Calculated properties

formula; space group; case; theory; computed smallest direct gap [eV]; observed
trigonal In₂O₃; #152; biaxial ε∥ = +1%, (112̄0) plane; PBE0@PBE; 2.063; unstrained In2O3 (bixbyite, Ia-3): band gap 2.93 eV